Simulation summary

an extra Ru atom in amorphous SiOCN with 11% H (charge 0, mean over cells) was studied in r2SCAN meta-GGA (remark: the glass is a bond-switching model), where its Bader charge of ruthenium (Ru) at the beginning of the diffusion hop equals -0.15 e, its M_tot (initial state of migration) equals 0.7 μB, its shortest interatomic distance to Ru in the initial state of migration equals 1.88 Å and its strain energy of the glass in the initial state of migration equals 4.21 eV. The hop of a single Ru impurity into an adjacent Au vacancy in Au (Fm-3m) (d = 2.92 Å, Δ(x, y, z) = (0, 0.5, 0.5) in fractional coordinates) was studied in PBEsol + a wind-force scattering model (remark: the same calculation in r2SCAN missed its lab check; the functionals differ widely; not relaxed in its magnetic state; may depend on the cell's size), where its electron-wind parameter K = ρZ_wind for I ∥ jump vector, counted negative when the wind drives the atom along the electron flow equals -583 uOhm cm. An In atom (neighbours O at 2.04, 2.11, 2.16 and 2.24 Å; H at 1.78 Å; nearest metal In at 3.09 Å; 1.78 Å from the defect) at interstitial H (charge -1; as H on metal; nearest metals In at 1.8 Å, Ga at 1.9 Å, Ga at 2.5 Å, Ga at 2.8 Å and In at 3.8 Å) in InGaZnO4 (amorphous, quench rate = 3 K/ps) was studied in r2SCAN meta-GGA (remark: not checked against measurements; a learned potential made the glass; usually not the lowest form at this charge; includes a lasting rearrangement of the glass; without the cell's charged background, about 0.2 eV higher per unit of positive charge; with the core hole its sign may differ), where its In 1s BE shift (initial state only) vs. mean In BE of the defect-free film equals 0.05 eV and its defect-induced initial-state shift in the In 1s binding energy of the same atom equals -0.23 eV. the reaction Rh(CH2CHCH2)(CH2CCH2)* → Rh(CH2CHCH2)* + CH2CCH2* on Si-terminated MnP-type RhSi(011) (axes b < a < c) was studied in optB88-vdW//rev-vdW-DF2 (remark: the same calculation in rev-vdW-DF2 missed its lab check), where its energy barrier for the surface reaction from the adsorbed initial state equals 0.94 eV. Within r2SCAN ΔSCF on r2SCAN+rVV10 geometries, a C atom (in a molecule with no bond to the surface; bonded to 3 H and Hf) of intact adsorbed Hf(MeCp)2Me(OMe) on hydroxylated α-cristobalite SiO2(101) (single silanols, 4.9 OH/nm²) (surface concentration Γ = 0.61 nm⁻²) (remark: its lab check passed, but had no case like this) is found to have a BE(C 1s) relative to E_vac of the surface prior to adsorption (single-line experimental calibration) of 288.49 eV. theta-CuAl2 (I4/mcm) was studied in HSE06 hybrid DFT (remark: not checked against measurements), where its G/A (ballistic) across (001) equals 1.12 ×10¹⁵ S/m², its G/A (ballistic) across (100) equals 0.948 ×10¹⁵ S/m², its G/A (ballistic) across (110) equals 0.903 ×10¹⁵ S/m², its G/A (ballistic) across (101) equals 0.992 ×10¹⁵ S/m², its G/A (ballistic) across (111) equals 0.985 ×10¹⁵ S/m² and its orientation-averaged ballistic conductance per unit area equals 0.974 ×10¹⁵ S/m². TiN(100) slab, initially bare, with O surface coverage of 1.4 atoms per square nanometre (0.71 nm² supercell) was studied in r2SCAN+rVV10 (remark: a rebuilt layer, which a real surface needn't reach; from a provisional projection), where its baseline mean ICOHP per surviving Ti–N back bond, prior to modification, surface Ti that goes on to bond 1 added O equals -3.39 eV and its ICOHP_avg,after of retained Ti–N back bonds for surface Ti coordinated by 1 added O equals -2.73 eV. the Ta(CH3)3Cl2* + Al(CH3)2* → Ta(CH3)3Cl* + Al(CH3)2Cl* step on the (110) surface of Al3Ta with Al termination was studied in rev-vdW-DF2 (remark: this method missed its lab check; an adsorbed state has a lower form, perhaps behind a barrier; only an estimate, as no saddle converged), where its activation barrier with respect to the separately adsorbed reactants equals 0.41 eV. Ti2InC MAX phase (after r2SCAN structural relaxation) was studied in r2SCAN meta-GGA, where its G/A (ballistic) across (0001) equals 0.142 ×10¹⁵ S/m², its G/A (ballistic) across (10-10) equals 0.465 ×10¹⁵ S/m², its G/A (ballistic) across (11-20) equals 0.436 ×10¹⁵ S/m² and its G/A (ballistic) across (10-11) equals 0.460 ×10¹⁵ S/m². C substituting for F in rhombohedral YOF was studied in r2SCAN with HSE06 band edges (remark: a further charge may be stable), where its maximum stable charge state equals 5 e and its lowest stable charge state q equals -3 e. F on C's site next to P on Si's site in 4H-SiC (P63mc) (in its lowest form at each charge) was studied in DD-r2SCAN (remark: not checked against measurements), where its Ω_rel for q = +2 with E_F at the valence-band maximum equals 3.9 Å³, its relaxation volume in charge state +2 with the Fermi level at the conduction band minimum equals 4.8 Å³, its dE_f/dε_∥ ((001) biaxial strain, tension positive, charge state +2, E_F = E_VBM) equals -192 meV/%, its strain sensitivity of the defect formation energy under [100] uniaxial tensile stress, signed minimum over orientations (q = +2, Fermi level at VBM) equals -138 meV/% and its maximum strain derivative of the defect formation energy over orientations, uniaxial tension along [100], charge state +2, Fermi level at the VBM equals -43 meV/%. Within HSE06 hybrid DFT, Te-for-Ga substitution in a freestanding monolayer of GaTe (remark: such values missed their lab check) is found to have a (1+/0) thermodynamic transition level above the valence band edge of 0.42 eV, a (1+/0) thermodynamic transition level below the conduction band edge of 1.76 eV, a CTL (+1/0) w.r.t. vacuum of -5.31 eV, a (0/1-) thermodynamic transition level above the valence band edge of 1.08 eV, a (0/1-) thermodynamic transition level below the conduction band edge of 1.09 eV and a CTL (0/-1) w.r.t. vacuum of -4.65 eV.